{"formula": "SiHOH adsorption on Ru/Si-terminated CsCl-type RuSi(110)", "xc": "rev-vdW-DF2", "remark": "this method missed its lab check", "formation energy relative to H₂O(g), SiH₄(g) and H₂(g) [eV]": -1.71}
{"formula": "α-cristobalite SiO2(101) with 4.9 single silanols per nm²", "case": "reaction O-H* + Ru(EtCp)2 → O-Ru(EtCp)* + EtCpH (Ru(EtCp)2 = bis(ethylcyclopentadienyl)ruthenium) at a full inhibitor layer of (dimethylamino)trimethylsilane (bound by SiMe3(NMe2) + H* → SiC3H9* + C2H7N; 2.5 per nm²), less one molecule per cell,, 1.63 nm² cell, gas at 10 Pa", "xc": "transition-state theory on optB88-vdW//r²SCAN+rVV10", "remark": "not checked against measurements; from a constrained structure, not a true saddle; with estimated vibrations", "Arrhenius activation energy of the surface reaction starting from the adsorbed state at 250 °C [eV]": 2.30, "log10 of the forward rate constant from the adsorbed state (s⁻¹) at 250 °C": -11.1, "log kb (base 10, backward reaction, s⁻¹) at 250 °C": 4.1, "log10 γ (γ = reaction probability per collision) at 250 °C": -19.7}
{"formula": "Ru(0001), with a quarter layer of O in hcp hollows (2×2)", "case": "C atom (in C3H7ClSi; bonded to 2 H, C and Si) of reacted Si(nPr)Cl3 (split into C3H7ClSi (on O and Ru) and 2 × Cl (on Ru)), coverage 0.99 per nm²", "xc": "r²SCAN ΔSCF on r²SCAN+rVV10 geometries", "remark": "not checked against measurements; other products may be lower", "core-level C 1s binding-energy shift (relative to C bonded to 2 H, C and Si in gaseous Si(nPr)Cl3, after adding the adsorbate-free surface's work function) [eV]": -1.76, "initial-state part of the C 1s shift (relative to C bonded to 2 H, C and Si in gaseous Si(nPr)Cl3, after adding the adsorbate-free surface's work function) [eV]": 0.09, "final-state (screening) part of the C 1s shift (relative to C bonded to 2 H, C and Si in gaseous Si(nPr)Cl3, after adding the adsorbate-free surface's work function) [eV]": -1.85}
{"formula": "β-Si3N4", "sg": "P63/m", "case": "interstitial Ti, net spin 2 μB at charge 0 and 1 μB at charge -1, in a metastable form at charge -1", "xc": "r2SCAN", "remark": "one charge is never the lowest (negative U); this method missed its lab check", "(-/0) charge transition level above the VBM [eV]": 4.66, "(-/0) charge transition level below the CBM [eV]": 0.33}
{"formula": "H₂O + GeH(SiH₃)₃ → H₂ + Ge(OH)(SiH₃)₃ (in water)", "case": "1 molar in pure water, molecules treated as undissociated, explicit solvent omitted", "xc": "PBE0-D3(BJ)/SMD//B3LYP-D4", "remark": "checked against only a few measurements", "free energy of reaction ΔGr (T = 25 °C) [kJ/mol]": 22.4}
{"formula": "organosilicate glass (SiCOH) with two methyl groups to three Si (modelled as Si27C18O45H54)", "case": "reaction Si-CH3 + H2S → Si-SH + CH4 of one molecule with one Si-CH3 bond, at one 1.85 Å bond picked as typical, with the attacked Si bonded to 3 O and 1 C, and the leaving C to 3 H and 1 Si at angles of 108°, 112° and 113° to the bond", "xc": "rev-vdW-DF2 on r²SCAN+rVV10 geometries", "remark": "the same calculation in r2SCAN+rVV10 missed its lab check on reaction energies; the glass is a bond-switching model", "reaction energy (relative to the gas-phase molecule and pristine glass, by-product in the gas phase, negative if exothermic) [eV]": -0.63}
{"formula": "solid Ru(C12H21O)(C5Me5) (C12H21O has SMILES C=C(C=C([O-])C(C)(C)C)C(C)(C)C)", "case": "molecular crystal, space group P212121, 4 formula units per primitive cell", "xc": "PBE0-D4//rev-vdW-DF2", "remark": "the same calculation in rev-vdW-DF2 missed its lab check on differences between like compounds", "sublimation energy excluding zero-point and thermal contributions [kJ/mol]": 100.2, "Δ_subH at 298 K (approximated by static Δ_subE − 2RT) [kJ/mol]": 95.2, "D4 London dispersion contribution to the sublimation energy (no vibrations) [kJ/mol]": 121.8}
{"formula": "an O vacancy with added F near the interface of amorphous HfO2 on amorphous InGaZnO4", "case": "1.0 Å into the amorphous InGaZnO4 from interface 1", "xc": "TASK", "remark": "one site in one model; shallow levels aren't counted; includes a wider rearrangement of the stack", "stable charge state across the a-InGaZnO₄ band gap [e]": 1}